At the RPBE level, Ni_5/NH-TiN(111) (full NH layer on the next N sites) (lowest-energy structure found, unreacted with the surface) (remark: the same calculation in r2SCAN+rVV10 missed its lab check; a larger cell may hold a lower, longer shape; rests on an intact structure that is metastable against reacting with the surface; an idealized termination) shows an Eb/n relative to isolated adatoms (positive = attractive) of 0.08 eV, a detachment energy of one atom to an isolated adatom of -0.69 eV, an E_form per atom (vs. bulk metal) of 1.74 eV, an energy released per atom on forming the adsorbed cluster from free gas-phase atoms (positive if exothermic) of 2.40 eV and a fragmentation energy into adsorbed clusters of 3 and 2 atoms of -0.20 eV. At the HSE06+D3(BJ)//r2SCAN+rVV10 level, a 2-atom Pt cluster on Si(111), with one H on each top Si atom (lowest form found, including any reaction with the surface) (remark: the same calculation in r2SCAN+rVV10 missed its lab check; it reacts with the surface, and a lower structure may well be missing) shows an Eb/n relative to isolated adatoms (positive = attractive) of 0.31 eV and an energy released per atom on forming the adsorbed cluster from free gas-phase atoms (positive if exothermic) of 4.60 eV. At the r2SCAN+rVV10 level, a 3-atom In cluster on α-cristobalite SiO2(101) with 4.9 single silanols per nm² (lowest form found, unreacted with the surface) (remark: this method missed its lab check; may include a change of the surface itself) shows an Eb/n relative to isolated adatoms (positive = attractive) of 0.59 eV, a detachment energy of one atom to an isolated adatom of 0.97 eV and an energy released per atom on forming the adsorbed cluster from free gas-phase atoms (positive if exothermic) of 1.27 eV.